Hf3Tc2In (P4/mmm) was studied in r2SCAN, where its absorption of a small sphere in water (400 to 700 nm) equals 7.7 μm²/μm³ and its absorption of a small sphere in water (700 to 1350 nm) equals 3.9 μm²/μm³.
Within r2SCAN+rVV10, K3NaMgCl6 (R-3c) is found to have a hole mass (in the ab plane) of 6.8 m_e and a hole mass (along c) of 12 m_e.
Gd2PdSi3 (P6/mmm) was studied in r2SCAN, where its electrons per atom (filled shells, Gd 5d) equals 2.2, its band centre from the Fermi level (filled shells, Gd 5d) equals -2.67 eV, its electrons per atom (filled shells, Gd 4f) equals 7.0, its band centre from the Fermi level (filled shells, Gd 4f) equals -5.45 eV, its electrons per atom (filled shells, Pd 4d) equals 9.2 and its band centre from the Fermi level (filled shells, Pd 4d) equals -4.05 eV.
Cs2PdSb2 (Cmcm) was studied in GW (G0W0 from r2SCAN), where its calculated band gap equals 1.49 eV.
Ba2CuTi2F14 (C2/c) was studied in r2SCAN shifted to the HSE06 gap, where its onset of direct absorption at 1 per μm equals 5.84 eV, its calculated onset above band gap equals 0.76 eV, its onset of direct absorption at 10 per μm equals 5.88 eV, its direct absorption at 589 nm equals 0.00 per μm and its efficiency of an ideal solar cell 0.5 μm thick by direct absorption equals 0.0 %.
CrNb2O6 (C2/c) was studied in r2SCAN+U, where its hole mass (normal to the ab plane) equals 24 m_e.
Within r2SCAN, CaPtAl11 (C2/m) is found to have an elastic constant (C11) of 155 GPa, an elastic constant (C12) of 59.9 GPa, an elastic constant (C13) of 67.0 GPa, an elastic constant (C22) of 158 GPa, an elastic constant (C23) of 72.3 GPa and an elastic constant (C33) of 105 GPa.
Tl5IBr4 (I4/mmm) was studied in r2SCAN, where its r2SCAN gap without the coupling equals 1.96 eV.
Within r2SCAN, the 193Ir Mössbauer spectrum of La2MgIr3Si4 (P-4m2) is found to have a mean isomer shift against Ir metal of 0.77 mm/s.
Within r2SCAN, Ba2Ag3InGa4 (P-4m2) is found to have a field gradient Vzz (Ba) of 3.42 ×10²¹ V/m², a field gradient's asymmetry (Ba) of 0.46, a quadrupole coupling size (Ba) of 19.5 MHz, a highest NQR line (Ba) of 10.1 MHz, a field gradient Vzz (In) of -5.26 ×10²¹ V/m² and a field gradient's asymmetry (In) of 0.00.
Within r2SCAN+rVV10, Ba3PdP4 (Immm) is found to have a mean Bader basin volume (Ba) of 28.4 Å³, a mean Bader basin volume (Pd) of 23.6 Å³ and a mean Bader basin volume (P) of 27.3 Å³.
BaMg2ZnIn (I4mm) was studied in r2SCAN, where its wavelength (dip in reflectance) equals 410 nm and its reflectance (dip in reflectance) equals 48 %.